First-principles data

AlN(101̄0) surface without adsorbates, neutral Ca atom on Al's site, 1.23 nm² supercell by RPBE//r2SCAN+rVV10 (remark: r2SCAN+rVV10 missed its lab check; includes a rearrangement of the surface) => segregation energy, 6th atomic layer → first (top) atomic layer (negative = favourable) -3.32 eV, E_seg(6→2), negative = favourable -0.60 eV, segregation energy from the sixth atomic layer to the third atomic layer, negative if favourable -0.59 eV, E_seg, 6th → 4th layer (negative if favorable) -0.29 eV
InN(101̄0) surface without adsorbates, neutral Zn atom on In's site, 1.61 nm² supercell by r2SCAN+rVV10 (remark: this method missed its lab check; may include the trapping of the dopant's carrier) => segregation energy, 6th atomic layer → first (top) atomic layer (negative = favourable) -1.23 eV, E_seg(6→2), negative = favourable -0.25 eV, segregation energy from the sixth atomic layer to the third atomic layer, negative if favourable -0.28 eV, E_seg, 6th → 4th layer (negative if favorable) -0.07 eV
GaSb(110) surface without adsorbates, neutral Be atom on Ga's site, 1.58 nm² supercell by rev-vdW-DF2//r2SCAN+rVV10 (remark: r2SCAN+rVV10 missed its lab check) => segregation energy, 6th atomic layer → first (top) atomic layer (negative = favourable) 0.44 eV, E_seg(6→2), negative = favourable 0.17 eV, segregation energy from the sixth atomic layer to the third atomic layer, negative if favourable 0.03 eV, E_seg, 6th → 4th layer (negative if favorable) 0.01 eV
InN(101̄0) surface without adsorbates, neutral Sb atom on N's site, 1.61 nm² supercell by r2SCAN+rVV10 (remark: this method missed its lab check) => segregation energy, 6th atomic layer → first (top) atomic layer (negative = favourable) -3.60 eV, E_seg(6→2), negative = favourable -1.34 eV, E_seg, 6th → 4th layer (negative if favorable) -0.12 eV